First-principles data

Task: estimate the DFT-r2SCAN result for MnS4Sn2 (space group Imma, No. 74).
Answer: 3d orbital population per Mn atom (occupied states) 5.3, centre of gravity of the occupied Mn 3d states with respect to the Fermi energy -3.32 eV, 5s orbital population per Sn atom (occupied states) 1.6, centre of gravity of the occupied Sn 5s states with respect to the Fermi energy -6.68 eV, 5p orbital population per Sn atom (occupied states) 1.8 and 3p orbital population per S atom (occupied states) 4.7

Q: What does r²SCAN+rVV10 give for C14H14Au2Cl2FeO2 (space group P-1, No. 2)?
A: The 3d orbital population per Fe atom (occupied states) is 6.7, the occupied Fe 3d band center relative to the valence band maximum is -0.81 eV, the 5d orbital population per Au atom (occupied states) is 9.5, the occupied Au 5d band center relative to the valence band maximum is -2.67 eV, the 1s orbital population per H atom (occupied states) is 0.7 and the occupied H 1s band center relative to the valence band maximum is -6.43 eV.

Q: What does DFT-r2SCAN give for Ag2AuCLa6 (space group P21/c, No. 14)?
A: The 5d orbital population per La atom (occupied states) is 2.1, the centre of gravity of the occupied La 5d states with respect to the Fermi energy is -1.54 eV, the 4f orbital population per La atom (occupied states) is 0.1, the centre of gravity of the occupied La 4f states with respect to the Fermi energy is -1.62 eV, the 4d orbital population per Ag atom (occupied states) is 9.7 and the centre of gravity of the occupied Ag 4d states with respect to the Fermi energy is -5.15 eV.

Q: What does DFT-r2SCAN give for SrCa2Cu2 (space group P4/mbm)?
A: The 3d orbital population per Cu atom (occupied states) is 9.9 and the centre of gravity of the occupied Cu 3d states with respect to the Fermi energy is -2.84 eV.